DFT results

RPBE//r²SCAN+rVV10 predicts that the reaction Sn-O-H* + HfCl4 → Sn-O-HfCl3* + HCl (next cycle's ligand exchange; following O-H* + SnCl4 → O-SnCl3* + HCl and then O-SnCl3* + H2O → O-SnCl2(OH)* + HCl and then O-SnCl2(OH)* + H2O → O-SnCl(OH)2* + HCl and then O-SnCl(OH)2* + H2O → O-Sn(OH)3* + HCl; the grafted Sn is bonded to one O and one OH of the surface) on hydroxylated (101) surface of α-cristobalite SiO2, 4.9 OH nm⁻², all single silanols (1.63 nm² cell) (remark: r2SCAN+rVV10 missed its lab check on barriers; a lower path may exist) has a forward reaction barrier from the adsorbed state of 1.05 eV, an apparent activation energy (TS relative to the separated reactants) of 0.57 eV, a reverse reaction barrier relative to the adsorbed product state of 0.04 eV and an overall energy barrier including desorption (largest rise from any state to a later one) of 1.05 eV.